DFT results

gas-phase reaction MoCp(allyl)(CO)2 + H2 → MoCpH(CO)2 + propene by transition-state theory on CCSD(T)//PBE0-D3(BJ) (remark: not checked against measurements; oxidative addition wasn't searched) → log10 of the rate per molecule in s⁻¹ at a co-reactant partial pressure of 100 Pa and 200 °C -20.7, log10 of the rate per molecule in s⁻¹ at a co-reactant partial pressure of 100 Pa and 300 °C -16.4, log10 of the rate per molecule in s⁻¹ at a co-reactant partial pressure of 100 Pa and 400 °C -13.3
OH-terminated amorphous SiO2 (4.1 OH nm⁻²), surface Si atom (bonded to 3 O, and to O of the adsorbate; 1.7 Å below the adsorbate-free surface's top heavy atom) beside reacted SO2 (inserted into a surface Si-O bond), adsorption density 0.69 nm⁻² by r²SCAN+rVV10 (remark: one small patch, and a learned potential made the glass; the surface is metastable, as it has a lower form; other products may be lower) → shortest Si–O bond 1.61 Å, largest bonded Si–O distance 1.62 Å, Si–O bond length to the adsorbate 1.68 Å